Simulation summary

Formula  Space group  Method  Bulk modulus B [GPa]
Mg2Pd  No. 180  MACE-MPA-0 (machine-learned potential)  65